Simulation summary

Compound	Symmetry	Case	Theory	Remark	Result	measured
WPtCu	P4/nmm	(100) surface, 4.1 Å film	r²SCAN+rVV10	-	density of states within about 0.2 eV of the Fermi energy 0.723 states/eV per atom	-
IrO2	-	(100)-oriented film, approx. thickness 9 Å, S instead of the outermost O	optB86b-vdW	-	E_vac − EF 5.49 eV	-
Sr2ScBiO6	R-3	-	MVS	doubtful	hole effective mass (harmonic mean over directions) 2.994 m_0	-
Ag8Sn	I4/mmm	(001) surface, 4.1 Å film	r2SCAN	-	mean nearest-neighbour distance 2.841 angstrom; geometric slab thickness excluding atomic radii 2.309 angstrom; minimum nearest-neighbour distance 2.828 angstrom	-
WS2O	P6/mmm	-	LDA	-	density of states within about 0.4 eV of the Fermi energy 0.387 states/eV per atom	-
Nb4WC2N3	P3m1	-	r2SCAN	-	density of states within about 0.4 eV of the Fermi energy 0.319 states/eV per atom	-
Hf3Zr3GaSb2	P-62m	(10-10) slab, thickness t = 13.0 Å	PBEsol	-	specific surface energy 1.85 J m⁻²	-
CaIr2Ge2	I4/mmm	neutral germanium vacancy (VGe), 25-atom cell, chemical potentials of the pure elements	PBEsol	-	ΔEf 3.26 eV	-
Zr5TaGe4	P4/m	antimony substituting for germanium (SbGe), 1 out of 12	HSE06	doubtful: it includes the strain energy of another functional's geometry	energy of substitution 0.55 eV	-
Ti5Se4	I4/m	cadmium substituting for titanium (CdTi) (7-fold site), 1 out of 15	HSE06	-	density of states within about 0.4 eV of the Fermi energy 0.513 states/eV per atom	-
rhombohedral LaGaO3	-	neutral gallium vacancy (VGa), 30-atom cell, chemical potentials of the pure elements	PBEsol+D3	doubtful: it includes the strain energy of another functional's geometry	ΔEf 9.10 eV	-
α′-Ga2S3	Cc	bismuth substituting for sulfur (BiS) (site 2 of 3), 1 out of 18	DD-RSH-CAM	doubtful: a hybrid seldom loses a moment, so this one has probably kept a false state from its start	calculated largest energy gap near the Fermi level 1.150 eV; calculated energy separation between the highest filled and lowest empty states 0.000 eV; M_tot per cell 0.000 μB; largest atomic spin magnetic moment 0.000 μB	undoped Ga2S3 (Cc): band gap = 2.8 eV
SrCuBiS3	P21/m	(001) slab, thickness t = 8.4 Å	MACE-MPA-0+D3(BJ) (machine-learned potential)	-	specific surface energy 0.51 J m⁻²	-
Fe2NiGa inverse Heusler alloy	-	(110) slab, thickness t = 8.0 Å	HSE06	doubtful: it includes the strain energy of another functional's geometry	specific surface energy 1.47 J m⁻²	-
Sn2S3Te	C2/m	atomically thin sheet, 1L	HSE06+D3	-	energy of cleavage 0.21 J m⁻²	-
Y5Cu4Ga	P4/mmm	(110) slab, thickness t = 9.7 Å	r²SCAN+D3(BJ)	-	density of states within about 0.2 eV of the Fermi energy 0.753 states/eV per atom	-
CoIn8	P31m	lead substituting for indium (PbIn) (next to 9 In), 1 out of 24	r²SCAN+rVV10+SOC	-	density of states within about 0.4 eV of the Fermi energy 0.438 states/eV per atom	-
Rh2Pt	I4/mmm	-	rev-vdW-DF2	doubtful: it includes the strain energy of another functional's geometry	ΔHf -0.02 eV atom⁻¹	-
Sc15WSi32	P1	-	r2SCAN	-	density of states within about 0.4 eV of the Fermi energy 0.340 states/eV per atom	-
SrMgZnGe2	I-4m2	(100) slab, thickness t = 4.4 Å	HSE06	-	calculated band-gap energy 0.00 eV	-
HgSb2	I41/amd	(110) slab, thickness t = 6.2 Å	PBEsol	-	specific surface energy 0.62 J m⁻²	-
Co2B	I4/mcm	-	PBEsol+DMFT	-	largest long-lived d-shell local moment in the paramagnetic state 0.435 μB; largest instantaneous d-shell magnetic moment 1.483 μB	-
Nb7Mo5	Cmmm	titanium substituting for molybdenum (TiMo) (next to 4 Mo and 4 Nb), 1 out of 10	HISS	-	density of states within about 0.4 eV of the Fermi energy 0.749 states/eV per atom	-
Ti2Ag	I4/mmm	cadmium substituting for titanium (CdTi), 25% Cd-doped	r2SCAN	-	a 2.914 angstrom; unit-cell edge length c 12.36 angstrom; mean dopant–neighbour distance over the 12 closest atoms 2.912 angstrom; change in cell volume per atom 2.394 %	-
LN-type ZnSnO3	-	-	PBEsol	-	ΔHf -1.63 eV atom⁻¹	-
LaZnGa3	I4mm	neutral Zn interstitial, 25-atom cell, from the pure elements	HSE06	doubtful: it includes the strain energy of another functional's geometry	ΔEf 3.21 eV	-
CdZn4S2Se3	R3m	-	PBEsol	-	ΔHf -0.69 eV atom⁻¹	-
Ga5AlN5As	P3m1	neutral arsenic vacancy (VAs), 48-atom cell, chemical potentials of the pure elements	LDA	doubtful: it includes the strain energy of another functional's geometry	ΔEf -0.78 eV	-
Y5RuCu4	-	(110)-oriented film, approx. thickness 7 Å, Pd instead of the outermost Cu	optPBE-vdW	-	density of states within about 0.2 eV of the Fermi energy 0.726 states/eV per atom	-
Y3C2	R-3m	(11-20) surface, 7.2 Å film	r²SCAN+SOC	-	density of states within about 0.2 eV of the Fermi energy 0.341 states/eV per atom	-
Sr3Ga2P4	C2/c	-	r²SCAN+D3(BJ)	doubtful: it includes the strain energy of another functional's geometry	ΔHf -1.06 eV atom⁻¹	-
CoCu2Al4	C2/m	-	EAM (force field)	doubtful: it relaxed to a cell whose proportions differ from the given one's by over 8%	VRH shear modulus G 35.93 GPa; VRH Young's modulus 96.15 GPa; VRH Poisson's ratio 0.338; speed of sound (longitudinal, polycrystalline) 5.542 km s⁻¹; isotropic aggregate VS 2.742 km s⁻¹; Debye temperature from elastic wave velocities 375.0 K	-